Simulation summary

At the r2SCAN+U level, Mo2RbF7 (space group I4/mmm) shows a net moment of 0.0 μB per atom. At the r2SCAN+rVV10 level, NaCsS3 (space group Cmc21) shows a density of 2.81 g/cm³ and a cohesive energy of 3.12 eV/atom. According to r2SCAN, AlLu7C2 (space group Fm-3m) has a largest atomic moment of 0.62 μB, a magnetisation of 0.19 T, a size of the spin polarisation at Fermi level of 39 % and a lead of parallel spins over the best other order of 17 meV per magnetic atom. At the r2SCAN level, Bi4PdRh (space group I422) shows a bulk modulus of 90 GPa. At the r2SCAN+rVV10 level, Zn4Ni3Y12 (space group R3) shows an energy of formation of -0.2 eV per atom. At the the learned potential PET-MAD, at its own relaxed structure and not DFT's level, RhLiAs (space group P63/mmc) shows a volume in a learned potential, at its own relaxed structure of 14.11 Å³ per atom, a formation energy in a learned potential, at its own relaxed structures of -0.564 eV per atom and an energy above rivals in a learned potential, at its own relaxed structures of 140 meV per atom. According to r2SCAN, ScB2C (space group Cmmm) has a net moment of 0.0 μB per atom. At the r2SCAN+rVV10 level, MgCsSb (space group P63/mmc) shows a density of 3.83 g/cm³ and a cohesive energy of 2.42 eV/atom. According to r2SCAN+rVV10, BeCuI3 (space group C2221) has a bulk modulus of 26 GPa. According to r2SCAN+U, VFe3Mn2O8 (space group R-3m) has an energy of formation of -2.0 eV per atom. According to DD-r2SCANH with spin-orbit coupling, Li4K2Te3 (space group P4/nmm) has an excess of the least direct gap over the band gap by DD-r2SCANH of 0.00 eV. According to r2SCAN+rVV10, PtCs3I (space group R3c) has a density of 4.68 g/cm³, an energy above competing phases of 105 meV/atom and a cohesive energy of 2.67 eV/atom. At the r2SCAN+rVV10 level, CrCsBr3 (space group Cmcm) shows a theoretical band gap of 0.4 eV. According to r2SCAN+rVV10, Rb2NiO3 (space group Cmcm) has a theoretical band gap of 0.5 eV. At the PBE level, Co2MnS4 (space group Imma) shows a volume of 15 Å³ per atom. At the r2SCAN level, Zr4RbBr5 (space group P21/m) shows an energy of formation of -1.3 eV per atom. According to r2SCAN+rVV10, PtSi2As2 (space group C2) has an energy of formation of -0.4 eV per atom. At the PBE level, ureyite (CrNaSi2O6) shows a shear modulus of 70.7 GPa and a Young's modulus of 177 GPa. At the r2SCAN+U level, FeS2O6F2 (space group C2) shows a density of 2.86 g/cm³ and an energy above competing phases of 28 meV/atom. At the the Wannier-Mott model (on r2SCAN's masses and permittivity) level, rock-salt RbF (space group Fm-3m) shows a binding energy of the exciton by the Wannier-Mott model of 1.390 eV and a radius of the exciton by the Wannier-Mott model of 2.6 Å. According to r2SCAN+rVV10, MnBe3ZnS5 (space group P3m1) has a theoretical least direct gap of 1.94 eV. According to r2SCAN+rVV10, Lu2O2(SO4) (space group I-42m) has a density of 7.40 g/cm³ and a cohesive energy of 6.16 eV/atom. According to PBE, NaCrTe2 (space group Fd-3m) has a volume of 26 Å³ per atom. At the r2SCAN level, Sn2Mg3Na2 (space group Ibam) shows a density of 3.40 g/cm³, an energy above competing phases of -2 meV/atom and a cohesive energy of 2.25 eV/atom.